Computed values

Within r2SCAN on HSE06 geometries, Be on Al's site next to Si on Al's site in wurtzite AlN (P63mc) (charge +1, spin 1/2, about Cs symmetry, nucleus: Al with 4 N at 1.89 to 1.90 Å, 2.84 Å from the atom with the most spin) (remark: the isotropic part lacks core polarization) is found to have an isotropic component of the aluminum-27 hyperfine interaction of 7.16 MHz and a ²⁷Al anisotropic hyperfine constant b (A∥ = a + 2b) of 0.39 MHz.

Ca on Al's site next to Zr on Al's site in alpha-Al2O3 (R-3c) (charge +2, spin 1, about C1 symmetry, nucleus: Al with 6 O at 1.79 to 2.16 Å, 2.16 Å from the atom with the most spin) was studied in DD-PBE0 on HSE06 geometries (remark: the isotropic part lacks core polarization), where its isotropic component of the aluminum-27 hyperfine interaction equals -13.6 MHz and its ²⁷Al anisotropic hyperfine constant b (A∥ = a + 2b) equals 0.33 MHz.